DFT results

Formula & Symmetry & Case & Method & Remark & Result & experimental value \\
\hline
wurtzite MgTe & - & - & DFT (LDA) & doubtful: it includes the strain energy of another functional's geometry & E − E(P-3m1) -87.42 meV atom⁻¹ & - \\
MnS & P4$_{2}$/mnm, #136 & on the lattice of CdS & DFT-HSE06 & - & largest local magnetic moment (spin contribution) 4.574 μ_B & unstrained MnS (α, Fm-3m): ordered moment 5 μB (for Mn, 4.2 K) \\
Y$_{6}$Sc$_{2}$CN & P4/mmm, #123 & - & DFT-HSE06 & - & theoretical energy band gap 0.00 eV & - \\
Bi2 Mg1 Sn1 & No. 122 & at 1.5 gigapascals & PET-OMAD-S (machine-learned potential) & - & V/N 35.7 Å^3/atom & - \\
In$_{5}$N$_{2}$PAs$_{2}$ & R3m, #160 & - & PET-MAD-S 1.6 (machine-learned potential) & - & VRH shear modulus G 31.75 GPa; modulus of elasticity (Hill average) 83.76 GPa; C11 120.3 GPa; C12 51.70 GPa; C13 49.28 GPa; C33 156.6 GPa & - \\
MoMnGaC & P-3m1 & - & r2SCAN+SOC & - & total magnetic moment per atom 0.60 μ_B/atom & - \\
Ti2TaCo & Ama2 & - & DFT (LDA) & - & density of electronic states g(E) within roughly 0.2 eV on either side of the Fermi level 1.190 states/eV per atom & - \\
Co$_{4}$Pt$_{6}$Ni$_{2}$CuAu$_{3}$ & P1, #1 & - & DFT (LDA) & doubtful: it includes the strain energy of another functional's geometry & E$_{f}$ 0.06 eV atom⁻¹ & - \\